Simulation summary

Calculations on the complex formed by a P-on-N substitution and a F-on-N substitution (P_N–F_N) in hexagonal GaN (charge 0, atom: P with 4 Ga at 2.22 to 2.28 Å, part of the defect) with r²SCAN ΔSCF (remark: such values missed their lab check, which had only other elements) yield a core-level P 2p binding-energy shift (relative to P on Ga's site at charge +2) of -6.08 eV, an initial-state part of the P 2p shift (relative to P on Ga's site at charge +2) of -5.54 eV and a final-state (screening) part of the P 2p shift (relative to P on Ga's site at charge +2) of -0.54 eV.
Calculations on the complex formed by a P-on-Si substitution and a Ge-on-Si substitution (P_Si–Ge_Si) in β-Si3N4 (charge +1, atom: P with 4 N at 1.64 to 1.66 Å, part of the defect) with HSE06 ΔSCF on r²SCAN geometries (remark: such values missed their lab check, which had only other elements) yield a core-level P 2p binding-energy shift (relative to P on Si's site at charge +1) of -0.05 eV.